{"compound": "orthorhombic C₁₅H₁₂S₄", "space_group": "P2₁2₁2", "method": "r2SCAN+rVV10", "hydrostatic pressure coefficient of the energy gap [meV/GPa]": -90.1, "calculated volumetric deformation potential of the energy gap [eV]": 1.05, "calculated dE_g^dir/d ln V [eV]": 0.52, "bulk modulus −V(∂P/∂V) [GPa]": 11.7}
{"compound": "triclinic C₉H₇ClF₃NO₄S", "space_group": "P-1", "method": "r2SCAN+rVV10", "hydrostatic pressure coefficient of the energy gap [meV/GPa]": -172, "calculated volumetric deformation potential of the energy gap [eV]": 2.03, "calculated dE_g^dir/d ln V [eV]": 2.03, "bulk modulus −V(∂P/∂V) [GPa]": 11.8}
{"compound": "triclinic VGa₂MgO₆", "space_group": "P1", "method": "r2SCAN+U", "hydrostatic pressure coefficient of the energy gap [meV/GPa]": -9.3, "calculated volumetric deformation potential of the energy gap [eV]": 1.85, "calculated dE_g^dir/d ln V [eV]": 1.65, "logarithmic derivative of the magnetic moment with respect to volume": 0.39, "bulk modulus −V(∂P/∂V) [GPa]": 198}
{"compound": "monoclinic InSbBr₆", "space_group": "C2", "method": "r2SCAN+rVV10", "hydrostatic pressure coefficient of the energy gap [meV/GPa]": -180, "calculated volumetric deformation potential of the energy gap [eV]": 2.44, "calculated dE_g^dir/d ln V [eV]": 0.50, "bulk modulus −V(∂P/∂V) [GPa]": 13.6}